Simulation summary

r²SCAN ΔSCF on r²SCAN+rVV10 geometries predicts that a surface Cu atom (bonded to 9 Cu, and to In of the adsorbate; level with the adsorbate-free surface's top heavy atom; one of 2 alike) beside reacted InI3 (split into In (on Cu) and 3 × I (on Cu)) on bare Cu(111) (coverage 1.14 per nm²) (remark: its lab check passed, but had no case like this; other products may be lower) has a Cu 2p3/2 binding energy (referenced to the Fermi level, calibrated to one measured line) of 932.81 eV, a ΔBE(Cu 2p3/2) vs. the substrate peak of 0.01 eV, an initial-state contribution to the Cu 2p3/2 core-level shift relative to the substrate peak of -0.09 eV and a final-state contribution to the Cu 2p3/2 core-level shift relative to the substrate peak of 0.10 eV.